| Crystal | System | Theory | Remark | λ_eff [Å] |
|---|---|---|---|---|
| ferroelectric Pca2_1 Hf0.5Zr0.5O2(001) film sandwiched between Ti-terminated TiN(111) electrodes under short-circuit conditions | 8 cation planes thick, ordered alloy, rock-salt TiN strained to fit the film, abrupt single-domain model, polarization counted from cubic fluorite, with Ti in place of all the outermost cations at its top interface, at the bottom electrode | r2SCAN+rVV10 | this method missed its lab check; sensitive to spin; includes any change in the interface's bonding | 0.045 |